Simulation summary

According to DFT (PBEsol), V₃Mo₃Ge₂Si in P6̄2m, no. 189 (in the Ti₃Mo₃Ge₂Si lattice) has a bulk resistivity at room temperature of 154.7 μΩ-cm.

According to DFT (PBEsol), MoV2B6 in P6/mmm has a bulk resistivity at room temperature of 20.1 μΩ-cm.

According to DFT (PBEsol), Ti₂HfMoC₄ in P2/m, no. 10 (in the Ti₂WMoC₄ lattice) has a bulk resistivity at room temperature of 25.3 μΩ-cm.

According to DFT (PBEsol), Ba₂Zn₃Al in Cm, no. 8 has a bulk resistivity at room temperature of 89.1 μΩ-cm.

At the DFT (PBEsol) level, Zr2PdIrCu2In2 in P-4m2 shows a bulk resistivity at room temperature of 69.2 μΩ-cm.

At the r2SCAN meta-GGA level, Au₂AgIn in I4̄m2, no. 119 shows a bulk resistivity at room temperature of 9.4 μΩ-cm.

According to r2SCAN meta-GGA, strontium digallide in P6/mmm, no. 191 (in the LaGa₂ lattice) has a bulk resistivity at room temperature of 33.7 μΩ-cm.

According to DFT (PBEsol), PdInSb in P4/nmm, no. 129 has a bulk resistivity at room temperature of 20.1 μΩ-cm.

At the r2SCAN meta-GGA level, Cr3Si-type Mo₃Al shows a bulk resistivity at room temperature of 21.5 μΩ-cm. In the lab, it shows a resistivity of 45.9 μΩ cm (293 K).

According to r2SCAN meta-GGA, CaMg₃La₂ in P4/mmm, no. 123 has a bulk resistivity at room temperature of 60.5 μΩ-cm.

According to r2SCAN meta-GGA, HfTi₂CuAu₂Al₃ in Amm2, no. 38 (remark: doubtful) has a bulk resistivity at room temperature of 105.8 μΩ-cm.

At the r2SCAN meta-GGA level, TiVAl₆ in P4/mmm, no. 123 shows a bulk resistivity at room temperature of 19.4 μΩ-cm.

At the DFT (PBEsol) level, PtCuZn₄ in C2/m, no. 12 shows a bulk resistivity at room temperature of 9.1 μΩ-cm.

At the r2SCAN meta-GGA level, Rh₃NiAl₄ in P4/mmm, no. 123 shows a bulk resistivity at room temperature of 8.1 μΩ-cm.

At the DFT (PBEsol) level, Ti₂Ru₂NiCuAl₂ in P4̄m2, no. 115 shows a bulk resistivity at room temperature of 22.5 μΩ-cm.

According to DFT (PBEsol), ZrWGeSi₃ in P4mm, no. 99 (in the TaWGeSi₃ lattice) has a bulk resistivity at room temperature of 22.0 μΩ-cm.

At the r2SCAN meta-GGA level, BaZn₂Ge₂ in I4/mmm, no. 139 shows a bulk resistivity at room temperature of 40.0 μΩ-cm.

At the DFT (PBEsol) level, MgAuCu₂ in I4̄m2, no. 119 shows a bulk resistivity at room temperature of 4.0 μΩ-cm.

At the r2SCAN meta-GGA level, TiW2C2 in Immm (on the lattice of TiV2C2) shows a bulk resistivity at room temperature of 33.3 μΩ-cm.

According to DFT (PBEsol), LaScPtSi₂ in I4̄m2, no. 119 has a bulk resistivity at room temperature of 33.5 μΩ-cm.

According to r2SCAN meta-GGA, Ru5GeSi4 in P4/mmm has a bulk resistivity at room temperature of 5.3 μΩ-cm.

At the DFT (PBEsol) level, CoGe₂Al₆ in P6̄2m, no. 189 shows a bulk resistivity at room temperature of 13.1 μΩ-cm.

At the r2SCAN meta-GGA level, Ti₄AlN₂S in P6̄m2, no. 187 (in the Ti₄AlC₂S lattice) shows a bulk resistivity at room temperature of 40.0 μΩ-cm.

At the r2SCAN meta-GGA level, Ti₂Pd₃ in C2/m, no. 12 shows a bulk resistivity at room temperature of 72.9 μΩ-cm.

According to DFT (PBEsol), SrRhGe3 in I4mm has a bulk resistivity at room temperature of 25.5 μΩ-cm.

At the r2SCAN meta-GGA level, TiVMoIr in F4̄3m, no. 216 shows a bulk resistivity at room temperature of 18.7 μΩ-cm.

At the DFT (PBEsol) level, ScTiSnN in P3̄m1, no. 164 shows a bulk resistivity at room temperature of 19.3 μΩ-cm.

According to DFT (PBEsol), Sr₂SiAl₇ in P4̄m2, no. 115 has a bulk resistivity at room temperature of 32.4 μΩ-cm.

At the r2SCAN meta-GGA level, Sc₄NS₃ in Cmmm, no. 65 (in the Sc₄BS₃ lattice) shows a bulk resistivity at room temperature of 53.6 μΩ-cm.

At the DFT (PBEsol) level, Ta₄WNb in P4/mmm, no. 123 shows a bulk resistivity at room temperature of 13.6 μΩ-cm.

At the r2SCAN meta-GGA level, Nb₆C₃N₂ in C2/m, no. 12 shows a bulk resistivity at room temperature of 39.5 μΩ-cm.

At the r2SCAN meta-GGA level, V5TaIr2 in P-4m2 shows a bulk resistivity at room temperature of 18.4 μΩ-cm.